Calculated properties

Compound & Symmetry & Method & Remark & Energy of formation [eV/atom] \\
\hline
Hf$_5$Sb$_4$ & P6$_3$/mcm & optB88-vdW & doubtful: it includes the strain energy of another functional's geometry & -0.33 \\
Ti$_4$Ni$_3$ & P6/mmm & MACE-MPA-0 (machine-learned potential) & - & -0.30 \\